First-principles data

With HSE06+D3(BJ), we obtain for Rb2SnO2 (1 0 0) in P2_12_12_1 (5.9-Å-thick slab) an ionization potential (IP) of 3.34 eV. With DFT (PBE), we obtain for zinc-site indium in Cd2ZnS2Se in P3m1 (site fraction 1/4) (remark: doubtful) a net spin magnetization integrated over the cell of 0.108 Bohr magnetons and a largest local magnetic moment (spin contribution) of 0.029 Bohr magnetons. Calculations on a neutral missing silicon atom in SiGe in P3m1 (36 atoms/cell) with DFT (PBEsol) (remark: doubtful) yield a net spin magnetization integrated over the cell of 0.250 Bohr magnetons and a largest local magnetic moment (spin contribution) of 0.028 Bohr magnetons. With PBE+D3(BJ), we obtain for a neutral K vacancy in KBiF6 in Ia-3 (32-atom cell, from the pure elements) (remark: doubtful: it includes the strain energy of another functional's geometry) a formation energy of 8.10 eV. Calculations on rock-salt GdN (0 0 1) (9.8-Å-thick slab) with DFT-LDA yield an average distance from each atom to its closest neighbor of 2.319 Å, a geometric slab thickness excluding atomic radii of 7.231 Å and a shortest interatomic contact of 2.304 Å. Calculations on Ga substituting for Nb (site 1 of 2) in Nb2WMoS8 in Pmm2 (1 in 8) with r2SCAN+D3(BJ) yield a near-Fermi-level density of states (DOS, window half-width ≈ 0.4 eV) of 0.371 states/eV per atom. Calculations on the (110) surface of zinc-blende InP in F-43m (8.4 Å film) with DFT-LDA yield an electron affinity of 4.00 eV. Measurements on it find an electron affinity of 4.38 eV (single crystal, (110) face, photoelectric threshold minus gap). With DFT (PBEsol), we obtain for TiW in P21/m a near-Fermi-level density of states (DOS, window half-width ≈ 0.4 eV) of 1.205 states/eV per atom. With HSE06@PBE, we obtain for Ca4PAsI2 in C2/m a calculated E_gap of 2.40 eV. With r2SCAN meta-GGA, we obtain for PdAuSn8 (0 1 0) in C222 (11.5-Å-thick slab) an electron work function of 4.14 eV. Calculations on HfMoN2 (11-20) in P-6m2 (7.3-Å-thick slab) with r2SCAN meta-GGA yield a calculated E_gap of 0.00 eV. With DFT (PBEsol), we obtain for a neutral O vacancy (3-fold site) in a sheet of HAlO2 (32-atom cell) a thickness between the outermost atoms of 5.335 Å, a mean outward NN displacement Δr around the defect of -1.032 Å and a maximum host-atom displacement of 1.037 Å. With HSE06 hybrid DFT, we obtain for Sn4S7Se in R3m a calculated largest gap near E_F of 1.757 eV and a calculated energy gap between occupied and unoccupied states of 1.757 eV. Calculations on AuCuSn2 (10-10) in P-3m1 (7.3-Å-thick slab) with PET-OMAD-S (machine-learned potential) yield a surface energy σ of 0.75 J/m². Calculations on GeSi2C2Sn (0 1 0) in Cm (5.2-Å-thick slab) with DFT (PBE) yield an electron work function of 4.93 eV. Calculations on Mn2PAs (0 1 0) in Pmc2_1 (17.7-Å-thick slab) with DFT (PBEsol) yield a net magnetic moment μ of 0.84 μB/atom.